When the (100) surface of SnTe (Pnma) is calculated with r²SCAN+rVV10, the surface energy σ is 0.25 J/m2.
When HK3MoO5 (Pnma) is calculated with HSE06, the volume is 19.1 Å3/atom.
When As4GaIn3Te4Zn4 (P1) is calculated with r²SCAN+rVV10, the shear elastic modulus is 27 GPa and the E-modulus is 70 GPa.
When CuMg4Y (Cmmm) is calculated with r2SCAN, the heat of formation is -0.13 eV/atom.
We ran r²SCAN+U on Al3CuO6 (Cm) and found that its magnetic moment per atom is 0.00 Bohr magnetons per atom.
We ran HSE06 on Ca2HfN4Zr (P2/m) and found that its theoretical smallest valence-to-conduction band separation at the same k-point is 1.41 eV and its theoretical electronic band gap Eg with SOC included is 1.37 eV.
We ran r²SCAN+U on MnO7V2 (R-3) and found that its theoretical smallest valence-to-conduction band separation at the same k-point is 2.54 eV.
We ran r2SCAN on CrMgN2 (P6_3/mmc) and found that its shear elastic modulus is 196 GPa and its E-modulus is 448 GPa.
When LiO4Ru2 (Pnma) is calculated with r2SCAN, the volume is 10.1 Å3/atom.
When AgIn3As2S2 (P-4m2) is calculated with HSE06, the theoretical smallest valence-to-conduction band separation at the same k-point is 0.68 eV and the theoretical electronic band gap Eg with SOC included is 0.62 eV.
We ran r2SCAN on GaInN2OZn (Cc) and found that its Eb (hydrogenic donor) is 14.8 meV, its aB* of a hydrogen-like donor is 43.1 Å and its total (electronic + ionic) dielectric constant ε0 for screening of a point charge is 11.3.
When Gd5Si3 (P6_3/mcm) is calculated with r2SCAN, the shear elastic modulus is 45 GPa and the E-modulus is 110 GPa.
When H2O2S2Zn3 (Fdd2) is calculated with HSE06, the theoretical smallest valence-to-conduction band separation at the same k-point is 2.86 eV.
We ran r2SCAN on Fe2Te (P63/mcm) and found that its heat of formation is -0.01 eV/atom.
When AuZn16Ge8Si8As31 (P1) is calculated with r²SCANh, the volume is 21.9 Å3/atom.
We ran PBEsol on As3Ba4 (I-43d) and found that its bulk modulus is 34 GPa.